In the lab, LiBF4 (P3121) shows a density of 1.967 g/cm³. When LiBF4 (lithium fluoroborate) (Cmcm) is calculated with r²SCAN, the crystal density is 2.52 g cm⁻³, the energy above the convex hull of competing phases is -72 meV atom⁻¹ and the atomisation energy per atom is 5.05 eV per atom.
When KZr2AsTe2 (P6_3/mmc) is calculated with r²SCAN, the formation energy from the elements is -1.25 eV per atom.
We ran r²SCAN on Ti3Fe9Ge4 (Pm-3m) and found that its crystal density is 7.87 g cm⁻³, its energy above the convex hull of competing phases is 118 meV atom⁻¹, its atomisation energy per atom is 4.66 eV per atom and its Fermi-level density of states is 0.46 per eV per atom.
When CsAuBr4 (P2_1/c) is calculated with GGA-PBE, the theoretical band gap E_g is 1.49 eV.
When ordered Mg0.8Cd0.2S (I-4) is calculated with r²SCAN, the r2SCAN high-frequency relative permittivity is 4.06.
We ran r²SCAN+rVV10 on ordered Sn1.8Si3.2O6S4 (P-1) and found that its net magnetization is 0.00 μB/atom.
We ran r²SCAN+rVV10 on Hg2GeF6 (P-1) and found that its crystal density is 7.18 g cm⁻³ and its atomisation energy per atom is 3.34 eV per atom.
When FeVO3 (R-3) (double counting: following, kelvin: 600) is calculated with PBEsol+DMFT at 600 K, paramagnetic, the DMFT-calculated electronic gap of the paramagnet is 0.3 eV and the largest long-lived local moment along one axis in paramagnetic DMFT is 4.7 μ_B.
We ran r²SCAN+U on Li7Co4O11 (P1) (remark: the magnetic order is undecided) and found that its maximum on-site magnetic moment is 1.01 μ_B, its volume magnetization μ_0M is 0.07 T and its lowest energy among non-FM spin configurations, referenced to FM is -6 meV per magnetic atom.
We ran r²SCAN+D4 on Hg3O2F2 (P-1) and found that its crystal density is 9.48 g cm⁻³.
When LiIn2 (P6_3/mmc) is calculated with r²SCAN, the crystal density is 5.09 g cm⁻³, the atomisation energy per atom is 2.26 eV per atom and the Fermi-level density of states is 0.31 per eV per atom.
We ran the RPA on formation and cohesion (on PBE's orbitals) on Zr2NH (P3m1) and found that its formation energy in the random phase approximation is -1.21 eV per atom and its RPA cohesive energy is 5.94 eV per atom.
We ran evGW0 on ZnZrTa2O8 (P2) and found that its theoretical band gap E_g is 5.71 eV.
When Sc2Pt2Ge (P4/mbm) is calculated with r²SCAN, the atomic volume is 18.2 Å³/atom.
When EuNiAl4 (Pmma) is calculated with r²SCAN, the shear elastic modulus is 59 GPa and the Young's modulus E is 141 GPa.
When Ba2FeRuO6 (P63mc) is calculated with a test of r²SCAN's magnetic order (no splitting calculated), the mean altermagnetic spin-splitting energy calculated with the HSE06 hybrid functional is 0.000 eV.